{"compound": "α-alumina", "space_group": "R-3c", "system": "Zn atom occupying an Al lattice site neighboring a Zn atom occupying an Al lattice site (ZnAl–ZnAl), charge 0, spin 1, about Ci symmetry, nucleus: O with 3 Al at 1.85 to 1.93 Å and 1 Zn at 2.10 Å, 2.51 Å from the atom with the most spin, mean of 2 alike", "method": "hybrid DFT (HSE06)", "remark": "HSE06, which gave the structure, may spread the hole too far", "¹⁷O A_iso [MHz]": -5.63, "¹⁷O dipolar hyperfine coupling T (A∥ = a_iso + 2T) [MHz]": -5.34, "¹⁷O nuclear quadrupole coupling e²Qq/h [MHz]": 2.98, "η_Q": 0.24, "Voronoi spin population of the atom [electrons]": 0.069, "spin-up minus spin-down s occupation in the atom's PAW sphere [electrons]": 0.002}
{"compound": "sp²-hybridized amorphous BN", "system": "reaction B-N + HCl → B-Cl + H-N of one molecule with one B-N bond, for one 1.44 Å B–N bond chosen for its low-energy transition state, attacked B coordinated by 3 N, leaving N by 3 B, B–N–B angles 106° and 112° to that bond", "method": "r²SCAN+rVV10", "remark": "barely checked against measurements; the glass is a bond-switching model; probably about 0.2 eV too low, to judge by coupled cluster on molecules; the highest of 2 saddles", "ΔE‡ (relative to the separated gas molecule and glass) [eV]": -0.54}
{"compound": "SiH2I adsorbed on the Si-terminated (011) surface of MnP-type RhSi (axes b < a < c) with 8.2 I per nm² adsorbed beforehand", "system": "1.58 nm² surface supercell", "method": "r²SCAN+rVV10//rev-vdW-DF2", "remark": "the same calculation in rev-vdW-DF2 missed its lab check on clean surfaces; the layer rearranges into a higher form than its reference, and a lower one may exist; an adsorbed state may be short-lived", "formation energy taking SiH4(g), HI(g) and H2(g) as reference states [eV]": -0.02, "ΔE_ads relative to the clean surface (positive = weaker adsorption) [eV]": 2.47}
{"compound": "alpha-molybdenum ditelluride", "system": "Al at an interstitial site (Al_i)", "method": "hybrid DFT (HSE06)", "remark": "a lower state may be missing; may be too deep; this method missed its lab check", "(1-/0) defect level above the top of the valence band [eV]": 0.41, "(1-/0) defect level below the bottom of the conduction band [eV]": 0.80}